CaGe$_{5}$Pt$_{2}$SiSr (space group Amm2, No. 38) by r2SCAN -> E$_{form}$ -0.64 eV atom⁻¹
AsCo$_{2}$Te$_{2}$ (space group P6$_{3}$/mmc, No. 194), sheet, 2 layers by HSE06+D3(BJ) -> theoretical energy band gap 0.00 eV
GdMn$_{2}$Si$_{2}$(100) surface (space group I4/mmm, No. 139), 5.8 Å film by r2SCAN -> magnetic moment 2.97 μ_B/atom
Mg5In (space group C2), Au substituting for Mg (site 5 of 5), 1 in 50 by PBEsol -> energy of substitution -0.98 eV